Calculated properties

Mg2Pd4Pt2B (I4/mmm) by DFT (r2SCAN) → absorptive part ε_2 of the interband dielectric function averaged from 800 to 2500 nm 36
Ca3NiAl3Ge2 (P-62m) by DFT (r2SCAN) → absorptive part ε_2 of the interband dielectric function averaged from 800 to 2500 nm 20
SrAgSn3 (I4mm) by DFT (r2SCAN) → absorptive part ε_2 of the interband dielectric function averaged from 800 to 2500 nm 27
TiWGe (Pnma) by DFT (r2SCAN) → absorptive part ε_2 of the interband dielectric function averaged from 800 to 2500 nm 36
ZrV6Sn6 (P6/mmm) by DFT (r2SCAN) → absorptive part ε_2 of the interband dielectric function averaged from 800 to 2500 nm 35
HfTi3N2 (P-3m1) by DFT (r2SCAN) → absorptive part ε_2 of the interband dielectric function averaged from 800 to 2500 nm 22
HfAuAl2 (P4/mmm) by DFT (r2SCAN) → absorptive part ε_2 of the interband dielectric function averaged from 800 to 2500 nm 18
Ag4SbTe4 (C2/m) by r²SCAN+rVV10 → absorptive part ε_2 of the interband dielectric function averaged from 800 to 2500 nm 14
Pt2RhSb (Cmmm) by DFT (r2SCAN) → absorptive part ε_2 of the interband dielectric function averaged from 800 to 2500 nm 29
NbRuRhAu (Pmmm) by DFT (r2SCAN) → absorptive part ε_2 of the interband dielectric function averaged from 800 to 2500 nm 42
SrHf2S4 (Cmcm) by DFT (r2SCAN) → absorptive part ε_2 of the interband dielectric function averaged from 800 to 2500 nm 9.6
LaScCu2Ge2 (P-3m1) by DFT (r2SCAN) → absorptive part ε_2 of the interband dielectric function averaged from 800 to 2500 nm 21